Calculated properties

[PBEsol] orthorhombic ordered Ta0.5Nb0.5P in Imm2, +3% axial strain in the [010] direction: strain energy Es = 10.41 meV per atom, applied uniaxial stress (σ > 0 for tension) = 7.108 GPa
[PET-OMAD-S (machine-learned potential)] Na3NbO8 in I-42m, -2% biaxial strain in the (001) plane: strain energy Es = 4.411 meV per atom, average in-plane normal stress (+ tensile, − compressive) = -2.984 GPa
[MACE-MPA-0 (machine-learned potential)] tetragonal ordered BaZr0.5Ti0.5O3 in P4/mmm, sheared by +2.25% between the [001] and [100] axes: strain energy Es = 2.042 meV per atom, shear stress τ = 2.045 GPa
[Stillinger-Weber (force field)] wurtzite ZnS in P63mc, +2.4% uniaxial strain along [11-20]: strain energy Es = 2.143 meV per atom, applied uniaxial stress (σ > 0 for tension) = 1.558 GPa
[PBEsol] monoclinic Ag1 Al1 Na4 Sn2 in C2/m, +1% axial strain in the [001] direction: strain energy Es = 0.248 meV per atom, applied uniaxial stress (σ > 0 for tension) = 0.421 GPa
[GFN1-xTB (tight binding)] cubic C3 N1 Ti4 in Pm-3m, under uniaxial strain of +3% in the [001] direction, other dimensions fixed: strain energy Es = 11.65 meV per atom, applied uniaxial stress (σ > 0 for tension) = 11.62 GPa
[PBEsol] trigonal ordered Hf0.5Zr1.5NbN3 in P3m1, +1% equibiaxial strain in (0001) (remark: doubtful): strain energy Es = 3.223 meV per atom
[PET-MAD-S 1.6+D3(BJ) (machine-learned potential)] Sb2Te3, sheet, +3% biaxial strain in its plane: strain energy Es = 11.97 meV per atom, mean normal membrane stress (tension positive) = 1.968 N/m
[PET-MAD-S 1.6 (machine-learned potential)] OII-HfO2, -0.75% equibiaxial strain in (100): strain energy Es = 1.479 meV per atom, average in-plane normal stress (+ tensile, − compressive) = -3.291 GPa
[PBEsol] rhombohedral K1 O3 Rb1 Sn2 in R-3m, +0.5% equibiaxial strain in (0001): strain energy Es = 0.230 meV per atom, average in-plane normal stress (+ tensile, − compressive) = 0.521 GPa
[PET-OMat-S (machine-learned potential)] orthorhombic Al3 Cd5 in Amm2, -0.5% equibiaxial strain in (001) (remark: doubtful): strain energy Es = 0.328 meV per atom, average in-plane normal stress (+ tensile, − compressive) = -0.469 GPa
[revPBE] trigonal Au1 Cu2 in P-3m1, under uniaxial strain of -3% in the [0001] direction, other dimensions fixed (remark: doubtful): strain energy Es = 8.264 meV per atom
[PBE] trigonal ordered CuIn0.5Ga0.5O2 in P-3m1, -2.4% equibiaxial strain in (0001): strain energy Es = 9.720 meV per atom, average in-plane normal stress (+ tensile, − compressive) = -5.281 GPa
[GFN1-xTB (tight binding)] trigonal Mo1 S6 W2 in P3m1, under biaxial strain of +3% in the (0001) plane, other dimensions fixed (remark: doubtful: it relaxed to a cell whose proportions differ from the given one's by over 8%): strain energy Es = 20.89 meV per atom, average in-plane normal stress (+ tensile, − compressive) = 6.190 GPa
[rev-vdW-DF2] TiCl4 in P2/c, -2.4% biaxial strain in the (001) plane, other dimensions held: strain energy Es = 3.199 meV per atom, average in-plane normal stress (+ tensile, − compressive) = -0.968 GPa
[PBE] cristobalite-type GeO2 in P41212, under biaxial strain of +2% in the (001) plane, other dimensions fixed: strain energy Es = 1.383 meV per atom, average in-plane normal stress (+ tensile, − compressive) = 0.935 GPa
[r2SCAN] hexagonal Bi1 Na6 P1 in P-6m2, +0.75% equibiaxial strain in (0001): strain energy Es = 3.380 meV per atom, average in-plane normal stress (+ tensile, − compressive) = 0.445 GPa
[PET-OMat-S (machine-learned potential)] orthorhombic Fe1 Mo2 in Fmmm, +1% axial strain in the [001] direction: strain energy Es = 0.770 meV per atom, applied uniaxial stress (σ > 0 for tension) = 1.710 GPa
[r2SCAN] PbSi4CGe4 in Imm2, +3% biaxial strain in the (001) plane, other dimensions held: strain energy Es = 20.68 meV per atom, average in-plane normal stress (+ tensile, − compressive) = 5.093 GPa
[rigid-ion Morse (force field)] trigonal Mg1 O6 Zn5 in P3m1, under uniaxial strain of +3% in the [1-100] direction, other dimensions fixed: strain energy Es = 6.563 meV per atom, applied uniaxial stress (σ > 0 for tension) = 5.906 GPa
[MACE-MPA-0 (machine-learned potential)] monoclinic Pb4 Sn1 Te5 in C2/m, -0.5% equibiaxial strain in (100): strain energy Es = 0.326 meV per atom, average in-plane normal stress (+ tensile, − compressive) = -0.301 GPa
[PBE+D3(BJ)] Cu4OS in P-43m, +2% uniaxial strain along [111], other dimensions held: strain energy Es = 1.734 meV per atom, applied uniaxial stress (σ > 0 for tension) = 1.746 GPa
[PBE] trigonal ordered Ga0.5Al0.5As0.5Sb0.5 in P3m1, under uniaxial strain of +3.6% in the [1-100] direction, other dimensions fixed: strain energy Es = 9.539 meV per atom, applied uniaxial stress (σ > 0 for tension) = 3.155 GPa
[MACE-MPA-0 (machine-learned potential)] In2TaVO8 in Amm2, +1.2% uniaxial strain along [010]: strain energy Es = 0.811 meV per atom, applied uniaxial stress (σ > 0 for tension) = 1.482 GPa
[MACE-MPA-0 (machine-learned potential)] Mn3Se2 in P4mm, +4.5% shear strain between [100] and [001]: strain energy Es = 2.283 meV per atom, shear stress τ = 0.940 GPa
[LDA] tetragonal ordered Ba0.5Ca0.5FCl in P4mm, under uniaxial strain of +1.6% in the [001] direction, other dimensions fixed: strain energy Es = 0.928 meV per atom, applied uniaxial stress (σ > 0 for tension) = 1.347 GPa
[r2SCAN] fcc Al, +1% equibiaxial strain in (001) (remark: doubtful): strain energy Es = 2.129 meV per atom
[EAM (force field)] tetragonal Fe1 Ni6 Pt1 in P4/mmm, under uniaxial strain of +3% in the [110] direction, other dimensions fixed: strain energy Es = 8.591 meV per atom, applied uniaxial stress (σ > 0 for tension) = 7.684 GPa
[PBEsol] Sn2Ge5Si in P3m1, -2.4% biaxial strain in the (0001) plane (remark: doubtful): strain energy Es = 14.39 meV per atom
[MACE-MPA-0 (machine-learned potential)] ordered Sn0.5Si0.5S0.5Se1.5, two-dimensional structure, +2.4% equibiaxial in-plane strain: strain energy Es = 12.74 meV per atom, mean normal membrane stress (tension positive) = 2.083 N/m
[PET-OMAD-S (machine-learned potential)] orthorhombic Cl3 K1 Na2 in Immm, +1% axial strain in the [100] direction: strain energy Es = 0.219 meV per atom, applied uniaxial stress (σ > 0 for tension) = 0.281 GPa
[PET-OMat-S (machine-learned potential)] monoclinic ordered Mg0.5Zn0.5O in Cm, +2% axial strain in the [100] direction: strain energy Es = 1.911 meV per atom, applied uniaxial stress (σ > 0 for tension) = 2.508 GPa